r2SCAN on r2SCAN+rVV10 geometries gives an O atom (bonded to 3 Ru of the surface) of the adsorbed product of the step MoO2Cl2 → MoOCl2* + O* on bare Ru(0001) (coverage 0.99 per nm²) (remark: the product may have lower forms) a Bader charge of O (ground state) of -0.85 e, a Bader charge of O (with the core hole, counting its charge) of -0.64 e and an adsorbate's gain of Bader electrons with the core hole (which overstates the charge transfer) of 0.81. DFT-r2SCAN predicts that the Zr_Si-Naᵢ complex in α-quartz silica (P3₂21, no. 154) (charge +1) has a Bader charge of O (one atom 3.4 Å from the defect's centre) of -1.64 e, a Bader charge of O (one atom 3.5 Å from the defect's centre) of -1.64 e, a Bader charge of O (one atom 3.6 Å from the defect's centre) of -1.64 e, a Bader charge of Si (mean over 2 atoms 3.7 Å from the defect's centre) of 3.25 e, a Bader charge of Si (one atom 4.0 Å from the defect's centre) of 3.25 e and a Bader charge of Si (one atom 4.1 Å from the defect's centre) of 3.26 e. DFT-r2SCAN predicts that the point defect Si_Hf in monoclinic hafnium oxide (charge 0) has a Bader charge of O (one atom 3.4 Å from the defect's centre, the lower in value of 2 sorts there) of -1.36 e, a Bader charge of O (one atom 3.4 Å from the defect's centre, the higher in value of 2 sorts there) of -1.29 e, a Bader charge of Hf (one atom 3.4 Å from the defect's centre) of 2.65 e, a Bader charge of Hf (one atom 3.5 Å from the defect's centre) of 2.66 e, a Bader charge of O (one atom 3.5 Å from the defect's centre) of -1.29 e and a Bader charge of Hf (mean over 2 atoms 3.6 Å from the defect's centre) of 2.66 e. r2SCAN on r2SCAN+rVV10 geometries predicts that a surface O atom (bonded to 5 Al; 2.2 Å below the adsorbate-free surface's top heavy atom; one of 2 alike) beside the adsorbed product of the step HfCl4 → HfCl3* + Cl* on bare α-Al2O3(0001) (coverage 0.73 per nm²) (remark: the product may have lower forms) has a Bader charge of O (ground state) of -1.70 e, a Bader charge of O (with the core hole, counting its charge) of -0.99 e and a range of the initial-state O 1s shifts over the like atoms (highest less lowest) of 0.12 eV. DFT-r2SCAN gives the Al_Zr-Hᵢ complex in monoclinic HZO (HfZrO₄) (Pc, no. 7) (polar orthorhombic phase, Hf and Zr in alternate (001) planes, charge -2, atom: O with 1 Al at 2.00 Å, 2 Hf at 2.10 to 2.24 Å and 1 Zr at 2.39 Å, 2.0 Å from the defect) a Bader charge of O (ground state) of -1.42 e and a change in the Bader charge of O (from the perfect crystal) of -0.08 e. DFT-r2SCAN predicts that interstitial O in monoclinic ZrO2 (P21/c) (charge 0, on the O site with 3 Zr at 2.05 to 2.16 Å, atom: O with 1 O at 1.48 Å and 3 Zr at 2.20 to 2.39 Å, part of the defect) has a Bader charge of O (ground state) of -0.70 e. r2SCAN on r2SCAN+rVV10 geometries gives an O atom (bonded to C, and to Si of the surface; O-C 1.31 Å, O-surface Si 1.83 Å) of intact adsorbed W(CO)6 on clean (100) surface of silicon with p(2×2) ordering of buckled dimers (coverage 0.85 per nm²) (remark: at best metastable, as a reacted form is lower) a Bader charge of O (ground state) of -1.31 e. DFT-r2SCAN predicts that the point defect Ta_Sn in rutile tin dioxide (charge +1) has a Bader charge of O (mean over 6 atoms 2.0 Å from the defect's centre) of -1.26 e, a Bader charge of Sn (mean over 2 atoms 3.2 Å from the defect's centre) of 2.58 e, a Bader charge of O (mean over 4 atoms 3.6 Å from the defect's centre) of -1.28 e and a Bader charge of Sn (mean over 3 atoms 3.7 Å from the defect's centre) of 2.58 e. DFT-r2SCAN predicts that C on O's site next to Ge on Ga's site in β-Ga2O3 (C2/m) (charge +1, on the O site with 3 Ga at 1.84 to 1.94 Å and the Ga site with 4 O at 1.84 to 1.87 Å) has a Bader charge of O (one atom 2.1 Å from the defect's centre) of -1.15 e, a Bader charge of O (one atom 2.2 Å from the defect's centre) of -1.31 e, a Bader charge of O (one atom 2.3 Å from the defect's centre) of -1.29 e, a Bader charge of Ga (one atom 2.4 Å from the defect's centre) of 1.73 e, a Bader charge of O (one atom 2.4 Å from the defect's centre) of -1.29 e and a Bader charge of Ga (one atom 2.6 Å from the defect's centre) of 1.84 e. DFT-r2SCAN gives a vacancy of O next to a vacancy of O in MgO (Fm-3m) (charge 0, atom: O with 6 Mg at 2.10 to 2.11 Å, 3.0 Å from the defect) (remark: leaves out electrons in basins with no nucleus) a Bader charge of O (ground state) of -1.68 e and a change in the Bader charge of O (from the perfect crystal) of -0.01 e. r2SCAN on r2SCAN+rVV10 geometries gives an O atom (bonded to C and Ti; accepting an H bond from N; one of 4 alike) of intact adsorbed Ti(OiPr)4 on β-Si₃N₄(0001) termination carrying 6.0 NH₂ + 6.0 NH per nm² (coverage 0.67 per nm²) a Bader charge of O (ground state) of -1.18 e, a Bader charge of O (with the core hole, counting its charge) of -0.71 e, an adsorbate's gain of Bader electrons with the core hole (which overstates the charge transfer) of 0.09 and a range of the initial-state O 1s shifts over the like atoms (highest less lowest) of 0.09 eV. DFT-r2SCAN predicts that a vacancy of O next to a vacancy of Ti in rutile TiO2 (P42/mnm) (charge -2) has a Bader charge of O (one atom 2.1 Å from the defect's centre) of -1.04 e, a Bader charge of O (mean over 2 atoms 2.3 Å from the defect's centre) of -1.00 e, a Bader charge of O (one atom 2.5 Å from the defect's centre) of -1.02 e, a Bader charge of Ti (one atom 2.5 Å from the defect's centre) of 2.26 e, a Bader charge of O (mean over 2 atoms 2.9 Å from the defect's centre) of -1.19 e and a Bader charge of O (mean over 2 atoms 3.0 Å from the defect's centre) of -1.20 e. r2SCAN on r2SCAN+rVV10 geometries gives an O atom (bonded to H and C, and to Ir of the surface; donating an H bond to O) of intact adsorbed iPrOH on Ir(111) with one fcc-bound O atom per four top-layer Ir atoms (2×2 periodicity) (coverage 0.98 per nm²) a Bader charge of O (ground state) of -1.16 e, a Bader charge of O (with the core hole, counting its charge) of -0.78 e and an adsorbate's gain of Bader electrons with the core hole (which overstates the charge transfer) of 0.32. DFT-r2SCAN predicts that an O atom (bonded to 1 Hf at 2.11 Å and 3 W at 2.12 to 2.18 Å; 2.8 Å from the defect's centre; 1.2 Å outside the electrode's outer plane) at a W vacancy (in the electrode's outer plane) in a stack of metal-insulator-metal stack (monoclinic HfO₂(010), W(110) electrodes, O excess of 5.6 atoms/nm²) (remark: one small model of the interface) has a Bader charge of O (ground state) of -1.31 e. r2SCAN on r2SCAN+rVV10 geometries predicts that a surface O atom (bonded to H and 3 In; 0.1 Å above the adsorbate-free surface's top heavy atom) beside reacted acetic acid (split into C2H3O2 (on In) and H (on O)) on bare bixbyite In2O3(111) (coverage 0.56 per nm²) (remark: other products may be lower) has a Bader charge of O (ground state) of -1.31 e and a Bader charge of O (with the core hole, counting its charge) of -0.86 e. DFT-r2SCAN gives N on O's site next to a vacancy of O in cubic Sc2O3 (Ia-3) (charge +1) a Bader charge of O (one atom 4.7 Å from the defect's centre) of -1.35 e, a Bader charge of O (one atom 4.8 Å from the defect's centre) of -1.36 e and a Bader charge of O (one atom 5.4 Å from the defect's centre) of -1.36 e. DFT-r2SCAN predicts that the point defect v_Zr in zircon (ZrSiO₄) (charge -2) has a Bader charge of O (one atom 1.9 Å from the defect's centre) of -0.79 e, a Bader charge of O (mean over 3 atoms 2.2 Å from the defect's centre) of -1.44 e, a Bader charge of O (one atom 2.3 Å from the defect's centre) of -0.85 e, a Bader charge of O (one atom 2.4 Å from the defect's centre) of -1.43 e, a Bader charge of O (one atom 2.5 Å from the defect's centre) of -1.45 e and a Bader charge of O (one atom 2.6 Å from the defect's centre) of -1.46 e. DFT-r2SCAN gives the point defect Oᵢ in trigonal Al₃Ni₂ (P3̄m1, no. 164) (most stable site, O next to 4 Al, host Ni displaced off the lattice sites) a Bader charge of O of -1.80 e and a Bader volume of O of 13.7 Å³. DFT-r2SCAN gives the v_Y-Hᵢ complex in bixbyite yttrium oxide (charge -2, on the Y site with 6 O at 2.25 to 2.33 Å, atom: O with 3 Y at 2.13 to 2.22 Å, 2.6 Å from the defect) a Bader charge of O (ground state) of -1.42 e and a change in the Bader charge of O (from the perfect crystal) of 0.05 e. DFT-r2SCAN gives the Al_Ge-Oᵢ complex in diamond-cubic germanium (at the measured lattice, charge -1, atom: O with 1 Al at 1.69 Å and 1 Ge at 1.76 Å, part of the defect) a Bader charge of O (ground state) of -1.42 e. DFT-r2SCAN gives the point defect Hf_Ga in monoclinic IGZO (InGaZnO₄) (P2/m, no. 10) (Ga and Zn ordered in rows, charge +1, atom: O with 1 Ga at 1.90 Å, 2 Zn at 2.04 Å and 1 Hf at 2.18 Å, 2.2 Å from the defect) a Bader charge of O (ground state) of -1.33 e and a change in the Bader charge of O (from the perfect crystal) of -0.03 e.